Computed values

[HSE06 hybrid DFT] ordered In0.5Al0.5P (space group No. 115), substitutional Sn impurity at the Al site (Sn_Al) (remark: a lower state may be missing; a charge may not be stable; this method missed its lab check on levels): emission width at 300 K (hole capture at charge 0) = 0.34 eV
[r2SCAN meta-GGA] indium monophosphide, N–P complex (N_P–P_In), charge 0, C3v symmetry, local vibrational mode: the 4th highest of 7 found about its light atoms, mostly of atoms other than the defect's N and P, 2-fold degenerate, in a phonon gap (remark: its lab check passed, but had no case like this; further local modes may be missing): harmonic wavenumber = 279 cm-1
[HSE06-D3(BJ)//r2SCAN+rVV10] TiO2(101) (anatase), bare, reaction NH3 → NH2* + H* (dissociative adsorption), 1.16 nm² surface cell (remark: not checked against measurements): adsorption energy before reaction (negative if bound) = -1.26 eV, reaction energy (from the separated reactants to the product) = 0.01 eV, reaction energy (from the separated reactants to the product, at the best site found) = -0.12 eV
[r2SCAN meta-GGA] amorphous In-Zn oxide (In:Zn = 1:5), In atom (bonded to 5 O; 3.21 Å from the defect) at interstitial H (charge -1; as H on metal; nearest metals Zn at 1.6 Å, Zn at 1.6 Å, Zn at 2.6 Å, Zn at 2.7 Å and Zn at 2.9 Å) (remark: such values missed their lab check, which had only other elements; a learned potential made the glass; the structure isn't a minimum in HSE06; usually not the lowest form at this charge; includes a lasting rearrangement of the glass): quadrupole coupling C_Q of ¹¹⁵In = -207 MHz, field-gradient asymmetry η = 0.47
[r2SCAN meta-GGA] amorphous phase of In-Ga-Zn-O with 3:1:1 cation stoichiometry, O atom (bonded to 2 In and 2 Zn; 3.27 Å from the defect) at an O vacancy with one H 3.6 Å away (charge -1; as H on metal; the missing O was bonded to 2 In and 1 Zn; the metals nearest to the vacant site are In at 1.6 Å, In at 2.1 Å, In at 2.2 Å, Zn at 2.6 Å and Zn at 3.1 Å) (remark: not checked against measurements; a learned potential made the glass; it may ionize in a larger cell; metals trap two of the electrons, and in HSE06 such forms are almost never as stable as charge +1; without the cell's charged background, about 0.2 eV higher per unit of positive charge; with the core hole its sign may differ): initial-state O 1s binding-energy shift (relative to its element's mean in the defect-free film) = -0.23 eV, initial-state O 1s binding-energy shift (relative to the same atom without the defect) = -0.09 eV
[r2SCAN on r2SCAN+rVV10 geometries] β-Ga2O3(100) slab in vacuum (6 cation layers, bulk space group C2/m), indexed on a 12.2 × 3.0 × 5.8 Å cell, 2×1 cell, bare, doped with 2 N for O and 1 O vacancy per 35 Å² cell, dopants in the middle layers (remark: not checked against measurements): solution energy (taking up NH3 and giving off H2O) = 2.276 eV per N, magnitude of the change on doping in the vacuum-level step = 1.27 eV
[r2SCAN on HSE06 geometries] zinc monoxide, Cu–Mg complex (Cu_Zn–Mg_Zn), charge 0, spin 1/2, about C1 symmetry, nucleus: O with 3 Zn at 1.96 Å and 1 Cu at 2.04 Å, 2.04 Å from the atom with the most spin: quadrupole coupling eQVzz/h of ¹⁷O = 0.94 MHz, net spin on the atom (in its Voronoi cell) = 0.024 electrons
[r2SCAN+rVV10] GaMe3 adsorbed on α-cristobalite SiO2(101) with 4.9 NH2 per nm², 0.61 intact molecules per nm² (remark: the surface is metastable, as it has a lower form): shortest bond from adsorbate Ga to surface N = 2.15 Å, largest change in Ga-C bond length on adsorption = 0.034 Å
[PBEsol on HSE06 geometries] hafnon (hafnium(IV) silicate), substitutional Ti impurity at the Hf site (Ti_Hf), charge -1, spin 1/2, about D2d symmetry, nucleus: Si with 4 O at 1.61 to 1.63 Å, 2.97 Å from the atom with the most spin, mean of 2 alike: net spin on the atom (in its Voronoi cell) = 0.000 electrons
[HSE06 hybrid DFT] cubic scandium sesquioxide, N–vacancy complex (N_O–V_Sc), lowest-energy structure taken separately for each charge (remark: an unsure charge correction; not checked against measurements): relaxation volume (charge +4, Fermi level at the valence band top) = 11.8 Å³, relaxation volume (charge +4, Fermi level at the conduction band bottom) = 17.1 Å³
[RPBE at r2SCAN's lattice] m-zirconium(IV) oxide, N–Sc complex (N_O–Sc_Zr), q = +4, 3-coordinate O site, point group C1 (remark: the structure may be metastable in r2SCAN): mean distance from N to 2 O neighbours (for the defect's N, 72-site cell, one k-point) = 1.405 Å
[transition-state theory on PBEsol with r2SCAN+rVV10's prefactor] one adsorbed Au atom at a close-packed step edge of Au(100) (remark: the same calculation in r2SCAN+rVV10 missed its lab check on barriers): rate per path of hopping along the step's foot (25 °C) = 22000 s⁻¹, rate per path of hopping along the step's foot (100 °C) = 920000 s⁻¹, rate per path of hopping along the step's foot (250 °C) = 6.5e+07 s⁻¹, rate per path of hopping along the step's foot (400 °C) = 6.9e+08 s⁻¹
[HSE06-D3(BJ) on r2SCAN+rVV10 geometries] bilayer of BiTeI (I-Bi-Te from the bottom) on BiTeI (Te-Bi-I from the bottom) midway between AbC AcB and AbC BaC stacking, site order: bottom to top, uppercase = anion (remark: not checked against measurements; sensitive to the layer spacing, which this method didn't relax): energy relative to AbC AcB stacking = 25.60 meV per unit cell
[a mean-field microkinetic model on optB88-vdW//rev-vdW-DF2 (worse than guessing on published processes)] thermal ALD of Mo on Mo(111) from Mo(CO)6, then O3, then H2, doses: 10 Pa for 2 s then 100 Pa for 10 s then 100 Pa for 10 s, with 5 s purges (remark: this model missed its lab check; the model has no sink for the precursor's carbon, so any that stays limits growth; saturation is unsure, as dense layers rebuild the surface; unlimited, CVD-like growth from an endless supply of gas, with solid C favoured; the precursor alone deposits more if its residues can form a compound): net Mo growth per cycle (200 °C) = 190 atoms/nm², net Mo growth per cycle (300 °C) = 25000 atoms/nm², net Mo growth per cycle (400 °C) = 17000 atoms/nm²
[optB88-vdW//rev-vdW-DF2] surface reaction WO2Cl2_ad → WO2Cl_ad + Cl_ad on Si-terminated WSi2(112) (tetragonal phase) in the presence of 12.9 coadsorbed O per nm², 1.24 nm² surface supercell (remark: the same calculation in rev-vdW-DF2 missed its lab check on clean surfaces' barriers; the surface itself rearranges; may include a further rebuilding of the surface; it binds differently on the clean surface): energy of the transition state less that on the clean surface, both relative to the gas = 1.95 eV
[HISS] zinc-blende ZnS, interstitial H atom (H_i), μ_tot(q = 0) = 1 μB, μ_tot(q = -1) = 0 μB (remark: one charge is never the lowest (negative U)): mass-weighted displacement ΔQ between the charge states (0/-1) = 6.04 amu^½ Å, largest displacement of an atom between the charge states (0/-1) = 0.47 Å